At the SevenNet-l3i5 (machine-learned potential) level, Pt2Si (diplatinum silicide) in Fm-3m shows a shear modulus (Hill average) of 16.70 GPa, a Young's modulus (Hill average) of 48.80 GPa, an elastic constant C11 of 217.9 GPa, an elastic constant C12 of 203.3 GPa and an elastic constant C44 of 28.80 GPa.